{"formula": "gas-phase reaction AlH2(CH2CHCH2) → AlH2 + CH2CHCH2", "xc": "a collision-limit estimate on ωB97M-V//PBE0-D3(BJ) with Lindemann falloff", "remark": "not checked against measurements", "log10 of an upper bound on the rate constant in s⁻¹ (300 °C, in 100 Pa of N2)": -8.8}
{"formula": "gas-phase reaction Al(CH3)ClI → Al(CH3)Cl + I", "xc": "a collision-limit estimate on ωB97M(2)//PBE0-D3(BJ) with Lindemann falloff", "remark": "not checked against measurements", "log10 of an upper bound on the rate constant in s⁻¹ (300 °C, in 100 Pa of N2)": -15.8}
{"formula": "gas-phase reaction CH3CH(CH3)NH2 → CH3CHNH2 + CH3", "xc": "a collision-limit estimate on ωB97M-V//PBE0-D3(BJ) with Lindemann falloff", "remark": "not checked against measurements", "log10 of an upper bound on the rate constant in s⁻¹ (300 °C, in 100 Pa of N2)": -11.9}
{"formula": "gas-phase reaction PtCl2(CO)2 → PtCl(CO)2 + Cl", "xc": "a collision-limit estimate on r2SCAN-D4//PBE0-D3(BJ) with Lindemann falloff", "remark": "not checked against measurements", "log10 of an upper bound on the rate constant in s⁻¹ (300 °C, in 100 Pa of N2)": -11.8}